Calculated properties

With r²SCAN with HSE06 band edges, we obtain for a Sr antisite on the Bi site in SrBi2O6 (space group P-31m) (remark: further charges may be stable) an E_ZPL (hole capture, initial charge +2) of 1.51 eV, a Franck–Condon relaxation energy on hole trapping by the +2 charge state of 1.08 eV, a mean phonon energy ħω for hole capture at q = +2 of 32 meV, a lower bound on the Huang–Rhys factor S for hole capture in charge state +2 of 33.5 and a classical barrier height Eb for nonradiative h⁺ capture at q = +2 of 0.04 eV.
With DD-RSH-CAM, we obtain for Li incorporated on the Hg sublattice in SrHg2O2Cl2 (space group P21/c) (4e Wyckoff site, (x, y, z) = (0.4, 0.67, 0.37)) a charge-state transition level (0/−) referenced to the VBM of 2.25 eV and a charge-state transition level (0/−) under the CBM of 2.02 eV.